WMg3O6 [R-3, No. 148] (temperature: 300, grain: 20) was studied in Boltzmann equation in r²SCAN+U, where its Tr(κ_ph)/3 at 300 K from the phonon Boltzmann equation at the r2SCAN+U level equals 3.67 W/mK, its minimum over directions of the lattice thermal conductivity κ_l at 300 K from Boltzmann transport using r2SCAN with a Hubbard U correction equals 3.40 W/mK, its ratio of κ_ph along the most conductive direction to that along the least conductive (300 K, Boltzmann equation, r²SCAN+U) equals 1.12, its r2SCAN+U BTE mode-averaged phonon linewidth normalized by frequency at 300 K equals 3.73 %, its off-diagonal share of the phonon thermal conductivity at 300 K in an r2SCAN+U BTE calculation equals 21.58 % and its average κ_lat (r2SCAN+U, 300 K, grain size 20 nm) equals 2.13 W/mK.
Within r²SCAN+rVV10, ReSrN3 [C2/c, No. 15] is found to have a net magnetic moment μ of 0.00 μB/atom.
Within Boltzmann equation in the hybrid HSE06, with Sc's mass set to 69.7, ordered Sc0.25Al0.75N [Cm, No. 8] (temperature: 300, mass of: Sc, mass: 69.7) is found to have an off-diagonal share of the phonon thermal conductivity at 300 K in an HSE06 BTE calculation with the mass of one atomic species changed of 0.16 %, a HSE06-BTE ratio of four-phonon to total scattering for heat-conducting modes at T = 300 K, with the mass of one atomic species altered of 1.7 %, a phonon mean free path at 50% cumulative lattice thermal conductivity at 300 K (BTE, HSE06, one element's mass changed) of 149.7 nm, a lattice thermal conductivity along the a axis at 300 K from the Boltzmann transport equation using HSE06, with the mass of one element altered of 62.96 W/mK, a κ_ph,b (300 K, HSE06 BTE, modified mass for one atomic species) of 92.88 W/mK and a κ_lat,c (300 K, BTE, HSE06, mass substitution on one element) of 61.56 W/mK.
Within DFT-r2SCAN, SnIn2Te [I-42d, No. 122] is found to have a mass per unit volume of 5.41 g cm⁻³, an energy above the convex hull of competing phases of 3 meV atom⁻¹, an E_coh per atom of 2.82 eV/atom and a Fermi-level density of states of 0.00 per eV per atom.
Within DFT-r2SCAN, NbNi4Au [F-43m] is found to have a formation enthalpy of -0.22 eV/atom.
Within r²SCAN+U, FeBi2O6 [P312, No. 149] is found to have a volume per atom of 13.1 Å³/atom.
Within DFT-HSE06, AgMoO6As [P212121, No. 19] is found to have a calculated E_g^dir of 3.39 eV and a calculated SOC-corrected band gap of 3.26 eV.
Within PBE0, Al2Ca3O6 [I4/mmm, No. 139] is found to have a calculated E_g^dir of 5.15 eV, a mass per unit volume of 3.56 g cm⁻³ and an energy above the convex hull of competing phases of 52 meV atom⁻¹. As measured, Al2Ca3O6 (Pa-3) has a density of 3.03 g/cm³.
Within DFT-r2SCAN, Zn5MnZr6 [P4/mmm, No. 123] is found to have a modulus of rigidity (G) of 45 GPa and a Young's modulus E of 117 GPa.
GeS2 [I-42d] was studied in DFT-HSE06, where its net magnetic moment μ equals 0.00 μB/atom.
Within r²SCAN+rVV10, Cu3SbSe3 [P212121, No. 19] is found to have a net magnetic moment μ of 0.00 μB/atom.
InLiSiO4 [Pnma, No. 62] was studied in DFT-r2SCAN, where its mass per unit volume equals 4.60 g cm⁻³, its energy above the convex hull of competing phases equals -10 meV atom⁻¹ and its E_coh per atom equals 5.36 eV/atom.